First-principles data

## O vacancy in amorphous Ga–Sn–Zn–O with a cation ratio Ga:Sn:Zn of 1:2:4, EF at the CBM, referenced to ½O2
HISS results
remark: a learned potential made the glass; not checked against measurements
standard deviation over sites of the formation energy (charge +2): 0.92 eV

## low-density a-InGaZnO4 (5.24 g/cm³) with interstitial Cl, EF at the CBM, referenced to ½Cl2
HISS results
remark: a learned potential made the glass; not checked against measurements
standard deviation over sites of the formation energy (charge -1): 0.22 eV

## H interstitial in amorphous In-Hf-O (In:Hf = 5:1), EF at the CBM, referenced to ½H2
DFT (r2SCAN) results
remark: a learned potential made the glass; not checked against measurements; some of its traps are shallow in r2SCAN, and may ionise in a larger cell
standard deviation over sites of the formation energy (charge -1): 0.49 eV

## H-occupied O vacancy in amorphous In-Sn oxide with In:Sn = 5:1, EF = CBM, chemical-potential references ½O2, ½H2
HSE06 (relaxed in HSE06) results
remark: a learned potential made the glass; not checked against measurements
standard deviation over sites of the formation energy (charge +1): 0.47 eV

## interstitial H in amorphous In-Ga-Zn-O with an In:Ga:Zn atomic ratio of 4:1:1, EF at the CBM, referenced to ½H2
HISS results
remark: a learned potential made the glass; not checked against measurements
standard deviation over sites of the formation energy (charge +1): 0.26 eV

## an O vacancy in amorphous In-Nb oxide (In:Nb = 5:1), Fermi level at the conduction band minimum, against ½O2
HSE06 (relaxed in HSE06) results
remark: a learned potential made the glass; not checked against measurements; single trapped electrons weren't searched, and may be lower in hybrids
standard deviation over sites of the formation energy (charge +2): 0.42 eV

## O interstitial in amorphous In-Zn-O (In:Zn = 1:3), EF at the CBM, referenced to ½O2
DFT (r2SCAN) results
remark: a learned potential made the glass; not checked against measurements, and a related check on crystals missed
standard deviation over sites of the formation energy (charge -2): 0.21 eV

## interstitial H in amorphous In-Mg-Zn-O with an In:Mg:Zn atomic ratio of 3:1:2, EF at the CBM, referenced to ½H2
DFT (r2SCAN) results
remark: a learned potential made the glass; not checked against measurements
standard deviation over sites of the formation energy (charge +1): 0.23 eV
standard deviation over sites of the formation energy (charge -1, counting only the hydride at -1): 0.33 eV